At the HISS level, Mg on Hf's site next to Ti on Hf's site in monoclinic HfO2 (P21/c) (net spin 0 μB at charge -2 and 1 μB at charge -3) (remark: the pair isn't bound at some charges; the host also self-traps holes; such values missed their lab check) shows a spectral width of the emission at T = 0 K (h⁺ capture, initial q = -3) of 0.60 eV.
At the HISS level, the point defect N$_{O}$ in monoclinic ZrO$_{2}$ (P2$_{1}$/c, No. 14) (at the O site with 3 Zr neighbors (average distance 2.09 Å), spin moment 1 μB in the +2 charge state and 0 μB in the +1 charge state, with the +1 charge state in a metastable structure) (remark: it has rearranged away from the named sites; one charge is never the lowest (negative U); the host also self-traps holes; such values missed their lab check) shows a spectral width of the emission at T = 0 K (h⁺ capture, initial q = +1) of 0.62 eV.
At the HSE06 level, the (B$_{Ge}$ + V$_{Ge}$) complex in Ge-I (total spin moment of 1 μB in the 0 charge state and 0 μB in the -1 charge state) (remark: the spin is unsure; the pair isn't bound at some charges; such values missed their lab check) shows a free-to-bound emission linewidth at 0 K (electron capture in charge state 0) of 0.08 eV.
According to DD-r2SCAN, the (V$_{O}$ + H$_{i}$) complex in HfZrO$_{4}$ (Pc, No. 7) (O site, 2 Hf + 2 Zr neighbours at a mean 2.19 Å, net moment 1 μB at charge 0 and 0 μB at charge -1, metastable form at charge 0) (remark: one charge is never the lowest (negative U); one vibration describes it poorly; the host also self-traps holes; such values missed their lab check) has a spectral width of the emission at T = 0 K (h⁺ capture, initial q = -1) of 0.51 eV.
At the HISS level, Be on Ga's site next to Mg on Ga's site in wurtzite GaN (P63mc) (net spin 1 μB at charge -1 and 0 μB at charge -2) (remark: the pair isn't bound at some charges; such values missed their lab check) shows a free-to-bound emission linewidth at 0 K (electron capture in charge state -1) of 0.52 eV and a spectral width of the emission at T = 0 K (h⁺ capture, initial q = -2) of 0.42 eV.
At the HISS level, the (Ga$_{Al}$ + V$_{Al}$) complex in wurtzite AlN (N↑ − N↓ equivalent to 1 μB at q = -2 and 0 μB at q = -3, higher-lying local minimum at q = -2) (remark: such values missed their lab check) shows a free-to-bound emission linewidth at 0 K (electron capture in charge state -2) of 0.55 eV and a spectral width of the emission at T = 0 K (h⁺ capture, initial q = -3) of 0.53 eV.
According to DD-r2SCAN, the point defect Pd$_{Ga}$ in β-Ga$_{2}$O$_{3}$ (on Ga bonded to 6 O at 2.00 Å on average, magnetization 0 μB per cell at charge +1 and 1 μB per cell at charge 0) (remark: the host also self-traps holes; such values missed their lab check) has a spectral width of the emission at T = 0 K (h⁺ capture, initial q = 0) of 0.59 eV.
At the DD-r2SCAN level, the (Au$_{Si}$ + B$_{Si}$) complex in c-Si (total spin moment of 1 μB in the +1 charge state and 2 μB in the 0 charge state) (remark: the spin is unsure; such values missed their lab check) shows a free-to-bound emission linewidth at 0 K (electron capture in charge state +1) of 0.09 eV and a spectral width of the emission at T = 0 K (h⁺ capture, initial q = 0) of 0.09 eV.
At the DD-r2SCAN level, the (Mg$_{Si}$ + Ti$_{Si}$) complex in 4H-SiC (kk configuration on Si sites, total magnetic moment 2 μ_B for q = 0 and 1 μ_B for q = -1) (remark: the spin is unsure; such values missed their lab check) shows a free-to-bound emission linewidth at 0 K (electron capture in charge state 0) of 0.35 eV and a spectral width of the emission at T = 0 K (h⁺ capture, initial q = -1) of 0.33 eV.
According to r2SCAN, the point defect Os$_{Ti}$ in rutile (TiO$_{2}$) (total spin moment of 0 μB in the +4 charge state and 1 μB in the +3 charge state) (remark: an unsure charge correction; depends on the cell's size; such values missed their lab check) has a free-to-bound emission linewidth at 0 K (electron capture in charge state +4) of 0.51 eV.
According to HSE06, the point defect Tc$_{Mg}$ in B1 MgO (total spin moment of 2 μB in the +3 charge state and 3 μB in the +2 charge state) (remark: such values missed their lab check) has a free-to-bound emission linewidth at 0 K (electron capture in charge state +3) of 0.72 eV.
At the HISS level, the (O$_{N}$ + H$_{i}$) complex in β-Si$_{3}$N$_{4}$ (P6$_{3}$/m, No. 176) (at the N site with 3 Si neighbors (average distance 1.73 Å), spin moment 1 μB in the -1 charge state and 0 μB in the -2 charge state, with the -2 charge state in a metastable structure) (remark: one charge is never the lowest (negative U); a lower electronic state was found; the pair isn't bound at some charges; such values missed their lab check) shows a spectral width of the emission at T = 0 K (h⁺ capture, initial q = -2) of 0.85 eV.
According to DD-r2SCAN, the point defect Cr$_{Ge}$ in rutile GeO$_{2}$ (total spin moment of 2 μB in the 0 charge state and 3 μB in the -1 charge state) (remark: such values missed their lab check) has a free-to-bound emission linewidth at 0 K (electron capture in charge state 0) of 0.66 eV and a spectral width of the emission at T = 0 K (h⁺ capture, initial q = -1) of 0.63 eV.
According to r2SCAN, Be on C's site next to a vacancy of C in C (Fd-3m) (net spin 2 μB at charge -2 and 1 μB at charge -3) (remark: an unsure charge correction; such values missed their lab check) has a spectral width of the emission at T = 0 K (h⁺ capture, initial q = -3) of 0.17 eV.
At the HSE06 level, the (Ga$_{As}$ + V$_{As}$) complex in cubic GaAs (N↑ − N↓ equivalent to 1 μB at q = -2 and 0 μB at q = -3, higher-lying local minimum at q = -2) (remark: one charge is never the lowest (negative U); the same atoms are lower as another defect; such values missed their lab check) shows a spectral width of the emission at T = 0 K (h⁺ capture, initial q = -3) of 0.10 eV.
According to HISS, the (S$_{O}$ + Sn$_{Si}$) complex in α-quartz SiO$_{2}$ (P3$_{2}$21, No. 154) (total spin moment of 1 μB in the +1 charge state and 0 μB in the 0 charge state) (remark: such values missed their lab check) has a free-to-bound emission linewidth at 0 K (electron capture in charge state +1) of 0.57 eV and a spectral width of the emission at T = 0 K (h⁺ capture, initial q = 0) of 0.55 eV.
At the DD-r2SCAN level, C on O's site in hexagonal La2O3 (P-3m1) (net spin 2 μB at charge 0 and 1 μB at charge -1) (remark: such values missed their lab check) shows a free-to-bound emission linewidth at 0 K (electron capture in charge state 0) of 0.42 eV.
At the HSE06 level, the (Mg$_{Al}$ + V$_{O}$) complex in α-Al$_{2}$O$_{3}$ (R-3c, No. 167) (total spin moment of 1 μB in the 0 charge state and 0 μB in the -1 charge state) (remark: such values missed their lab check) shows a free-to-bound emission linewidth at 0 K (electron capture in charge state 0) of 0.77 eV and a spectral width of the emission at T = 0 K (h⁺ capture, initial q = -1) of 0.80 eV.
According to DD-r2SCAN, the point defect Ge$_{Y}$ in cubic Y$_{2}$O$_{3}$ (on Y bonded to 6 O at 2.28 Å on average, magnetization 0 μB per cell at charge +1 and 1 μB per cell at charge 0) (remark: one charge is never the lowest (negative U); one vibration describes it poorly; the host also self-traps holes; such values missed their lab check) has a spectral width of the emission at T = 0 K (h⁺ capture, initial q = 0) of 0.45 eV.
According to DD-r2SCAN, the point defect Sb$_{Ga}$ in GaSb-I (total spin moment of 1 μB in the +1 charge state and 0 μB in the 0 charge state) (remark: such values missed their lab check) has a spectral width of the emission at T = 0 K (h⁺ capture, initial q = 0) of 0.06 eV.